We ran HSE06 on Tl2SeCl4Br2 [I4/mmm, no. 139] (+3% biaxial strain in the (001) plane, other dimensions held) and found that its mean distance to the nearest neighbour is 2.723 Å, its shortest distance from Se to its first shell of neighbours is 2.399 Å and its longest distance from Se to its first shell of neighbours is 2.564 Å. When Ag3POS3 [Cm, no. 8] is calculated with r2SCAN, the volume is 20 Å³ per atom. We ran MACE-MPA-0 (machine-learned potential) on intermetallic Ca2In6Cd [P-3m1, no. 164] and found that its elastic constant C44 is 6.17 GPa, its Poisson's ratio (Hill average) is 0.402, its longitudinal speed of sound in a polycrystal is 2.816 km/s, its transverse speed of sound in a polycrystal is 1.139 km/s and its elastic Debye temperature is 127.3 K. We ran LDA on Na2AgCl (sodium silver chloride) [Cmcm, no. 63] (remark: doubtful: it relaxed to a cell whose proportions differ from the given one's by over 8%) and found that its density of states within about 0.2 eV of the Fermi level is 0.169 states/eV per atom.